Bi4SiTe7 in P-3m1, neutral Si-site vacancy (VSi)
functional: r2SCAN+rVV10
net moment change per monovacancy (ΔM_vac): 0.00 Bohr magnetons